Within r2SCAN meta-GGA, Ir2AgSn4 in R-3m is found to have a real part of the dielectric function at 633 nm of -1.7 and an imaginary part of the relative permittivity at 633 nm of 12.
orthorhombic CrK₂RbO₄ in Fmm2 was studied in r2SCAN+U, where its valence-band separation Ev1 − Ev2 within the VBM spin channel equals 2.22 eV.
Within r2SCAN+U+rVV10, trigonal SnMn₂CsBr₈ in P3̄ is found to have an E_VBM − E_VBM(opposite spin) of 0.47 eV and an energy of the other spin channel's band edge above the conduction band minimum of 2.92 eV.
rhombohedral OsY₆O₁₂ in R3̄ was studied in r2SCAN meta-GGA, where its minimum osmium–oxygen bond distance d_min equals 1.94 Å and its minimum yttrium–oxygen bond distance d_min equals 2.19 Å.
orthorhombic RhHfP in Pnma was studied in r2SCAN meta-GGA, where its resistivity–mean free path product along the worst axis equals 201 ×10⁻¹⁶ Ω m².
monoclinic antimony thiophosphate in P2₁/m was studied in r2SCAN+rVV10, where its hole effective mass along b equals 0.16 m_0, its hole effective mass at 12° from the c axis equals 1.7 m_0 and its effective hole mass along a direction tilted 12° from the normal to the b–c plane equals 5.3 m_0.
Tc3Ru in P63/mmc was studied in r2SCAN meta-GGA, where its enthalpy of formation equals -0.1 eV atom⁻¹.
Within HSE06 hybrid DFT, rhombohedral uranyl fluoride in R3̄m is found to have a computed bandgap of 5.0 eV.
Within r2SCAN shifted to the HSE06 gap + spin-orbit coupling, orthorhombic PbTl₂CsBr₅ in Immm is found to have a RI (long-wavelength limit) of 2.12, an ε_inf of 4.49, a refractive index n (λ = 589 nm) of 2.34, a birefringence Δn at long wavelengths of 0.115, a 589 nm birefringence of 0.144 and a direct absorption onset at α = 1 μm⁻¹ of 2.34 eV.
Within r2SCAN meta-GGA, tetragonal Pt₃PdBa₂Sb₄ in P4̄m2 is found to have a computed bandgap of 0.0 eV.
Within r2SCAN+U, orthorhombic NiMnO₃H in Cmc2₁ is found to have a shear modulus μ of 69.9 GPa, a Young's modulus of 181 GPa, a Poisson's ratio of 0.29, a density of 4.88 g cm⁻³, a hydrostatic bulk modulus of 143 GPa and an elastic anisotropy (universal index) of 0.44.
Within r2SCAN meta-GGA, tetragonal InZnY₄ in P4/mmm is found to have a fractional change in magnetic moment per fractional change in volume of -0.10 and a hydrostatic bulk modulus of 52.6 GPa.